We ran r2SCAN+rVV10 on Cs8AuTl6In5 (R-3c) and found that its bulk modulus is 12 GPa.
We ran r2SCAN, from the optical spectrum on Mg5Tl2Ga (I4/mcm) and found that its plasma energy of the free electrons is 5.41 eV.
We ran G0W0 with spin-orbit coupling on GaBP2 (P-4m2) and found that its theoretical band gap is 1.36 eV.
When Mg2PbN (R-3m) is calculated with r2SCAN meta-GGA, the formation energy is -0.52 eV/atom.
We ran evGW0 on B4 MgS and found that its theoretical band gap is 5.82 eV.
When LiAg3 (Pm-3m) is calculated with r2SCAN meta-GGA, the formation energy is -0.11 eV/atom.
When YWO4 (Cmmm) is calculated with r2SCAN+U, the bulk modulus is 195 GPa.
We ran r2SCAN+rVV10 on Ba4InSb3O12 (I4_1/amd) and found that its volume is 14.7 Å³/atom.